DFT results

trigonal CdZn3SeTe3 (P3m1, no. 156), under 4.5 GPa pressure
functional: GGA-PBEsol
unit cell dimension a: 4.156 angstrom
unit-cell parameter c: 13.85 angstrom
volumetric mass density: 6.174 g/cm³
mean nearest-neighbour (NN) spacing: 2.535 angstrom
minimum first-shell distance around Te: 2.548 angstrom
maximum first-shell bond length around tellurium: 2.691 angstrom

WMoN2 (Pmm2)
functional: GGA-PBEsol
unit cell dimension a: 2.843 angstrom
lattice constant b: 2.850 angstrom
unit-cell parameter c: 4.928 angstrom
volumetric mass density: 12.80 g/cm³
mean nearest-neighbour (NN) spacing: 2.158 angstrom

HfWSi (Ima2)
functional: GGA-PBEsol
unit cell dimension a: 5.053 angstrom
lattice constant b: 6.217 angstrom
unit-cell parameter c: 6.110 angstrom
volumetric mass density: 13.51 g/cm³
mean nearest-neighbour (NN) spacing: 2.591 angstrom

NbWReS6, sheet, -1% uniaxial strain in its plane, at right angles to a shortest lattice vector
functional: GGA-PBE
unit cell dimension a: 3.216 angstrom
lattice constant b: 16.48 angstrom
mean nearest-neighbour (NN) spacing: 2.407 angstrom
geometric thickness (center to center of the outermost atoms): 3.219 angstrom
minimum first-shell distance around Nb: 2.448 angstrom
maximum first-shell bond length around niobium: 2.462 angstrom